HISS predicts that an O vacancy with added N near the interface of monoclinic HfO2(001) on amorphous SiO2 (1.5 Å into the monoclinic HfO2 from interface 1) (remark: one site in one model; shallow levels aren't counted; the defect moves or rebonds away from this site; includes a wider rearrangement of the stack; a more oxidized form may be more stable) has a stable charge with the Fermi level at the VBM of monoclinic HfO2 of 5 e and a stable charge with the Fermi level at the CBM of monoclinic HfO2 of -1 e.